DFT results

NaNbO2 in P-6m2, neutral Na vacancy; r2SCAN meta-GGA; change in total cell magnetization due to one vacancy: 0.00 μ_B